{"compound": "Li2LuYSe4", "space_group": "P2/m", "method": "WC", "energy of formation [eV per atom]": -1.71}
{"compound": "ScAuAg2", "space_group": "P4mm", "method": "HSE06", "volume [Å³ per atom]": 18.7}
{"compound": "MoV", "space_group": "Pm-3m", "method": "PBEsol+DMFT", "largest lasting moment of a d shell in the paramagnet [μB]": 0.064, "largest instantaneous moment of a d shell [μB]": 1.807, "mass enhancement of the quasiparticles": 1.155}
{"compound": "K2SrSnTe4", "space_group": "I-42m", "system": "+0.75% uniaxial strain parallel to [100]", "method": "r2SCAN", "remark": "without LO-TO splitting", "top optical phonon [cm⁻¹]": 179}
{"compound": "BeZn3Cd2S4Se2", "space_group": "P1", "method": "r2SCAN", "static permittivity": 9.2}
{"compound": "NbTaS3Te", "space_group": "P3m1", "method": "HSE06+D3(BJ)", "remark": "without LO-TO splitting", "top optical phonon [cm⁻¹]": 405}
{"compound": "ZnTiTa", "space_group": "P4/nmm", "method": "r2SCAN", "resistivity from phonons at 300 K (in the basal plane) [μΩ cm]": 23.60, "resistivity from phonons at 300 K (along c) [μΩ cm]": 80.62, "electron-phonon coupling constant λ": 0.481, "electrons' mean free path at 300 K [nm]": 4.251}
{"compound": "ordered Al0.75In0.25As", "space_group": "P-43m", "system": "pressurized to 3 GPa", "method": "r2SCAN0", "calculated smallest direct gap [eV]": 2.996}
{"compound": "TiPdNiAl", "space_group": "F-43m", "method": "MACE-MPA-0 (machine-learned potential)", "bulk modulus [GPa]": 144}
{"compound": "TaSi2", "space_group": "Cmcm", "method": "MACE-MPA-0 (machine-learned potential)", "lowest optical phonon at the zone centre (negative if imaginary) [cm⁻¹]": 81.71}
{"compound": "Na2Pt", "space_group": "Fm-3m", "method": "PBEsol", "volume [Å³ per atom]": 25.3}
{"compound": "CaMg2NAs", "space_group": "P4/mmm", "method": "HSE06", "volume [Å³ per atom]": 17.0}
{"compound": "Zn6SeTe5", "space_group": "P-4m2", "method": "optB86b-vdW", "mean electron mass [electron masses]": 0.09}
{"compound": "Ti2Ge", "space_group": "P4/nmm", "method": "LDA", "energy of formation [eV per atom]": -0.67}
{"compound": "GeSi5", "space_group": "P3m1", "system": "ε_biax = -1.5% in the (0001) plane", "method": "SCAN+rVV10", "energy relative to the unstrained cell [meV/atom]": 6.973, "mean in-plane stress, positive in tension [GPa]": -3.667}
{"compound": "Lu3Si2N3O4", "space_group": "I-4m2", "method": "r2SCAN", "energy of formation [eV per atom]": -2.42}